Simulation summary

* VCuNa2O4 (Pmn21): HSE formation energy -1.90 eV per atom
* Ni2WTaB2 (Pmn21): Meep, on r2SCAN contrast of the mask's dense lines 95.2 %, mask's difference in best focus between two pitches 5.9 nm
* ordered In0.2Al0.8P (I-4): r2SCAN+rVV10 density 2.94 g/cm³, energy above competing phases 1 meV/atom, cohesive energy 4.19 eV/atom
* RhGa2Fe2LiO8 (P43212), temperature: 300, grain: 50: Boltzmann equation in r2SCAN+U (remark: without scattering by spins) mean lattice thermal conductivity at 300 K by the Boltzmann equation in r2SCAN+U 17.36 W/(m K), lattice thermal conductivity in its worst direction at 300 K by the Boltzmann equation in r2SCAN+U 16.98 W/(m K), ratio of the best direction's lattice thermal conductivity to the worst's at 300 K by the Boltzmann equation in r2SCAN+U 1.03, mean lattice thermal conductivity in r2SCAN+U at 300 K in grains of 50 nm 4.2 W/(m K)
* Bi3Pb4(14-50) slab (P63/m): r2SCAN+rVV10 surface energy 0.43 J/m²
* Be2Mg3O2N2 (R-3m): HSE formation energy -1.87 eV per atom
* Sr2Ir3Sb (R-3m): r²SCAN formation energy -0.44 eV per atom
* beryllium aluminum oxide (Pnma), temperature: 300: Boltzmann equation in PET-MAD, on a structure that the potential relaxed and DFT didn't share of the lattice thermal conductivity that is tunnelling between modes at 300 K by the Boltzmann equation in a learned potential 2.70 %, share of the heat-carrying phonons' scattering that is by four-phonon collisions at 300 K by the Boltzmann equation in a learned potential 3.3 %, free path beyond which half of the heat is carried at 300 K by the Boltzmann equation in a learned potential 43.5 nm, lattice thermal conductivity along a at 300 K by the Boltzmann equation in a learned potential 18.73 W/(m K), lattice thermal conductivity along b at 300 K by the Boltzmann equation in a learned potential 28.65 W/(m K), lattice thermal conductivity along c at 300 K by the Boltzmann equation in a learned potential 30.97 W/(m K) [experiment: thermal conductivity 23 W/(m K) (single crystal, undoped)]